Simulation summary

Task: estimate the DFT-r2SCAN result for tetragonal MgZr2Mn in P4/mmm.
Answer: CIELAB lightness L* 80, color coordinate a* 1, CIELAB yellow-blue coordinate b* 0.00 and C* value in CIELAB color space 1